| crystal | symmetry | functional | result |
|---|---|---|---|
| Sr2FeGeN | P2_1/m, no. 11 | r²SCAN | mean Bader charge on strontium atoms 1.42 e; mean Bader charge on iron atoms 0.22 e; mean Bader charge on germanium atoms -1.40 e; mean Bader charge on nitrogen atoms -1.65 e |
| Y5Bi | Cmmm, no. 65 | r²SCAN | PDOS(E_F) of yttrium 4d orbitals per eV per atom of Y 0.84; PDOS(E_F) of bismuth 6s orbitals per eV per atom of Bi 0.020; PDOS(E_F) of bismuth 6p orbitals per eV per atom of Bi 0.24 |
| Cs2GeSe3 | C2/m, no. 12 | r2SCAN+rVV10 | V_zz at the Ge nucleus -8.19 ×10²¹ V/m²; electric field gradient asymmetry η at the germanium nucleus 0.78; absolute value of eQV_zz/h at the germanium nucleus 38.8 MHz; highest ν_NQR(Ge) 6.15 MHz |
| Nb5Fe6Al | Immm, no. 71 | r²SCAN | electronic DOS at the Fermi energy 0.71 per eV per atom |